Computed values

At the r2SCAN+rVV10 level, Ba6Rh2As (C2/m, No. 12) shows a saturation magnetization of 0.013 T and a spin polarisation at the Fermi level of 16 %.
At the r2SCAN+rVV10 shifted to the HSE06 gap level, Rb2AgBi (Cmcm, No. 63) shows a na(589 nm) of 3.48, a RI at 589 nm (along b) of 4.51 and a refractive index at 589 nm for light polarized along c of 4.02.
At the r2SCAN level, Ba6IrF (R-3, No. 148) shows a calculated band gap in the presence of spin-orbit coupling of 0.00 eV.
According to r2SCAN, CaRuGe2 (P21/m, No. 11) has a principal component of the electric field gradient at the calcium site of 0.27 ×10²¹ V/m², a Ca-site field-gradient asymmetry parameter of 0.71, a magnitude of CQ(Ca) of 0.270 MHz, a highest-frequency Ca NQR line of 0.055 MHz, a principal component of the electric field gradient at the ruthenium site of -3.26 ×10²¹ V/m² and a Ru-site field-gradient asymmetry parameter of 0.73.
According to r2SCAN, Na2B2S7 (C2/c, No. 15) has a CB effective mass me* at 12° from the a* direction of 0.36 m_e, an electron effective mass in a direction tilted 12 degrees from the c axis of 1.9 m_e and a me* along b of 7.0 m_e.
According to r2SCAN, MgNiRhGa (F-43m, No. 216) has a real part ε1 of the complex permittivity for 633 nm light of -2.1 and an imaginary dielectric function ε2(633 nm) of 16.
According to r2SCAN, Ba3Rh2In4 (C2/m, No. 12) has a 46 component of the elastic stiffness tensor in Voigt notation of 6.3 GPa.
At the r2SCAN+U+rVV10 level, Co(OH)2 (C2/m) shows a mean atomic volume of 7.9 Å³ per atom.